Pb2Li6NaKO8 (P1) was studied in DFT-r2SCAN, where its mean distance from Na to its nearest neighbour equals 2.454 Å.